Calculated properties

gas-phase reaction Te(nPr)2 → Te(nPr) + nPr; a collision-limit estimate on PBE0-D3(BJ) (remark: not checked against measurements); log10 of an upper bound on the high-pressure rate constant in s⁻¹ (200 °C) -3.1; log10 of an upper bound on the high-pressure rate constant in s⁻¹ (300 °C) 1.0; log10 of an upper bound on the high-pressure rate constant in s⁻¹ (400 °C) 3.9
gas-phase reaction GeH3(NEtMe) → GeH2(NEtMe) + H; a collision-limit estimate on PBE0-D3(BJ) (remark: not checked against measurements); log10 of an upper bound on the high-pressure rate constant in s⁻¹ (200 °C) -18.0; log10 of an upper bound on the high-pressure rate constant in s⁻¹ (300 °C) -11.9; log10 of an upper bound on the high-pressure rate constant in s⁻¹ (400 °C) -7.6
gas-phase reaction [ZnClI]2 → 2 ZnClI; a collision-limit estimate on r2SCAN-D4//PBE0-D3(BJ) (remark: not checked against measurements); log10 of an upper bound on the high-pressure rate constant in s⁻¹ (200 °C) 6.9; log10 of an upper bound on the high-pressure rate constant in s⁻¹ (300 °C) 8.7; log10 of an upper bound on the high-pressure rate constant in s⁻¹ (400 °C) 10.0
gas-phase reaction Ti(NH2)3(NMe2) → Ti(NH2)2(NMe2) + NH2; a collision-limit estimate on ωB97M-V//PBE0-D3(BJ) (remark: not checked against measurements); log10 of an upper bound on the high-pressure rate constant in s⁻¹ (200 °C) -20.3; log10 of an upper bound on the high-pressure rate constant in s⁻¹ (300 °C) -13.6; log10 of an upper bound on the high-pressure rate constant in s⁻¹ (400 °C) -8.9
gas-phase reaction GeH3(NMe2) → GeH3 + NMe2; a collision-limit estimate on ωB97M-V//PBE0-D3(BJ) (remark: not checked against measurements); log10 of an upper bound on the high-pressure rate constant in s⁻¹ (200 °C) -13.4; log10 of an upper bound on the high-pressure rate constant in s⁻¹ (300 °C) -7.9; log10 of an upper bound on the high-pressure rate constant in s⁻¹ (400 °C) -4.0
gas-phase reaction Cu(guan)2 → Cu(guan) + guan, guan: N,N'-diisopropyl-2-dimethylamidoguanidinato; a collision-limit estimate on ωB97M-V//PBE0-D3(BJ) (remark: not checked against measurements); log10 of an upper bound on the high-pressure rate constant in s⁻¹ (200 °C) -10.0; log10 of an upper bound on the high-pressure rate constant in s⁻¹ (300 °C) -4.6; log10 of an upper bound on the high-pressure rate constant in s⁻¹ (400 °C) -0.7
gas-phase reaction Zn(Me-amd)2 → Zn(Me-amd) + Me-amd, Me-amd: N,N'-dimethylacetamidinato; a collision-limit estimate on CCSD(T)//PBE0-D3(BJ) (remark: not checked against measurements; the program warned about an electronic state); log10 of an upper bound on the high-pressure rate constant in s⁻¹ (200 °C) -23.8; log10 of an upper bound on the high-pressure rate constant in s⁻¹ (300 °C) -16.1; log10 of an upper bound on the high-pressure rate constant in s⁻¹ (400 °C) -10.7
the gas-phase reaction PdMe2(cod) → PdMe(cod) + Me, cod: 1,5-cyclooctadiene; a collision-limit estimate on PBE0-D3(BJ) (remark: not checked against measurements); log10 of an upper bound on the high-pressure rate constant in s⁻¹ (200 °C) -6.1; log10 of an upper bound on the high-pressure rate constant in s⁻¹ (300 °C) -1.7; log10 of an upper bound on the high-pressure rate constant in s⁻¹ (400 °C) 1.4
gas-phase reaction TaBr2 → TaBr + Br; a collision-limit estimate on ωB97M-V//PBE0-D3(BJ) (remark: not checked against measurements; a ground state's spin is unsure; spin-orbit coupling is treated only roughly); log10 of an upper bound on the high-pressure rate constant in s⁻¹ (200 °C) -31.7; log10 of an upper bound on the high-pressure rate constant in s⁻¹ (300 °C) -23.3; log10 of an upper bound on the high-pressure rate constant in s⁻¹ (400 °C) -17.4
the gas-phase reaction Rh(Me-amd)(C2H4)2 → Rh(Me-amd)(C2H4) + C2H4, Me-amd: N,N'-dimethylacetamidinato; a collision-limit estimate on ωB97M(2)//PBE0-D3(BJ) (remark: not checked against measurements); log10 of an upper bound on the high-pressure rate constant in s⁻¹ (200 °C) -0.5; log10 of an upper bound on the high-pressure rate constant in s⁻¹ (300 °C) 2.8; log10 of an upper bound on the high-pressure rate constant in s⁻¹ (400 °C) 5.1
the gas-phase reaction Ga(iBu)3 → Ga(iBu)2 + iBu; a collision-limit estimate on ωB97M(2)//PBE0-D3(BJ) (remark: not checked against measurements); log10 of an upper bound on the high-pressure rate constant in s⁻¹ (200 °C) -12.7; log10 of an upper bound on the high-pressure rate constant in s⁻¹ (300 °C) -6.7; log10 of an upper bound on the high-pressure rate constant in s⁻¹ (400 °C) -2.4
gas-phase reaction AgCl(PEt3) → AgCl + PEt3; a collision-limit estimate on ωB97M(2)//PBE0-D3(BJ) (remark: not checked against measurements); log10 of an upper bound on the high-pressure rate constant in s⁻¹ (200 °C) -3.5; log10 of an upper bound on the high-pressure rate constant in s⁻¹ (300 °C) 0.3; log10 of an upper bound on the high-pressure rate constant in s⁻¹ (400 °C) 3.0